Calculated properties

PtBi/InGaAs2 (110) Schottky contact by r2SCAN -> interfacial energy 0.30 J/m2
ZrSe3 monolayer/MoSi2 (110) interface by r²SCAN+rVV10 with HSE06 band edges (remark: the sheet didn't stay whole; this method failed a lab check: a barrier's change between two contacts, against spectra) -> electron barrier height 0.241 eV, hole barrier height 0.983 eV
IrGe/β-Ga2O3 (100) Schottky contact by r2SCAN -> interfacial energy 1.60 J/m2
trigonal Ta2C (01-11)/orthorhombic SrHfO3 (010) by r²SCAN+rVV10 with HSE06 band edges (remark: this method failed a lab check: a barrier's change between two metals on one substrate) -> electron barrier height 1.60 eV, hole barrier height 4.14 eV
tetragonal MoO2 (001)/cubic Lu2O3 (100) by r²SCAN+rVV10 with HSE06 band edges (remark: this method failed a lab check: a barrier's change between two metals on one substrate) -> electron barrier height 2.38 eV, hole barrier height 3.34 eV
TiRu/Si (110) Schottky contact by r²SCAN with HSE06 band edges (remark: this method failed its lab check) -> electron barrier height 0.50 eV, hole barrier height 0.62 eV
Pnma Sr2Si(010) on Pnma SnSe(100) by r²SCAN+rVV10 -> interfacial work of separation 1.11 J/m2, shortest distance across the interface 2.62 Å, interface dipole barrier -1.16 eV
a-Ti0.6Nb0.4O2.2/GaN gate stack by r2SCAN (remark: a learned potential made the glass) -> volumetric mass density of the gate dielectric 3.293 g cm⁻³, high-frequency dielectric constant of the insulator 4.030